DFT results

Formula; Symmetry; System; Theory; Result
Co₅Ni₆Al; #71; -; MACE-MPA-0 (machine-learned potential); "Voigt–Reuss–Hill shear modulus 99.33 GPa; VRH-averaged elastic modulus E 255.4 GPa; Poisson's ratio ν_H in the Hill approximation 0.286; longitudinal sound velocity v_l (polycrystalline) 6.280 km/s; polycrystalline transverse sound velocity 3.440 km/s; elastic Debye temperature θ_D 511.8 K"
Mn₂V₃Pt₂Ni₃; #123; -; PET-OMat-S (machine-learned potential); "Voigt–Reuss–Hill shear modulus 89.41 GPa; VRH-averaged elastic modulus E 230.5 GPa; elastic tensor component C11 304.2 GPa; elastic tensor component C12 53.27 GPa; elastic tensor component C13 157.9 GPa; elastic tensor component C33 340.3 GPa"
Rb₂PbCl₄; #12; -; PBEsol; "Voigt–Reuss–Hill shear modulus 6.51 GPa; VRH-averaged elastic modulus E 16.67 GPa; Poisson's ratio ν_H in the Hill approximation 0.282; longitudinal sound velocity v_l (polycrystalline) 2.346 km/s; polycrystalline transverse sound velocity 1.294 km/s"
Nb₃MoRu₂; #123; -; PBEsol; "Voigt–Reuss–Hill shear modulus 78.10 GPa; VRH-averaged elastic modulus E 212.0 GPa; elastic tensor component C11 339.3 GPa; elastic tensor component C12 221.3 GPa; elastic tensor component C13 181.7 GPa; elastic tensor component C33 383.7 GPa"
HfNb3N2; P4mm; -; PET-OMat-S (machine-learned potential); "Voigt–Reuss–Hill shear modulus 80.54 GPa; VRH-averaged elastic modulus E 213.8 GPa; elastic tensor component C11 315.2 GPa; elastic tensor component C12 165.6 GPa; elastic tensor component C13 159.7 GPa; elastic tensor component C33 267.4 GPa"
Rb₃NbO₈; #121; -; r2SCAN; "Voigt–Reuss–Hill shear modulus 15.62 GPa; VRH-averaged elastic modulus E 40.66 GPa; elastic tensor component C11 77.24 GPa; elastic tensor component C12 25.39 GPa; elastic tensor component C13 15.94 GPa"
Ti₃TaAl₂N₂; #164; P3̄m1 ordering, 17% unlike pairs; PET-OMat-S (machine-learned potential); "Voigt–Reuss–Hill shear modulus 107.5 GPa; VRH-averaged elastic modulus E 262.6 GPa; maximum zone-centre vibrational frequency of the computational cell 587.5 cm^-1; relative energy E_rel (reference: P3m1 ordering) 0.862 meV atom⁻¹; Poisson's ratio ν_H in the Hill approximation 0.222; longitudinal sound velocity v_l (polycrystalline) 6.931 km/s"
Pd2Ni2GeSi; P4mm; -; PET-OMat-S (machine-learned potential); "Voigt–Reuss–Hill shear modulus 54.13 GPa; VRH-averaged elastic modulus E 146.8 GPa; elastic tensor component C11 206.4 GPa; elastic tensor component C12 160.3 GPa; elastic tensor component C13 127.7 GPa; elastic tensor component C33 295.9 GPa"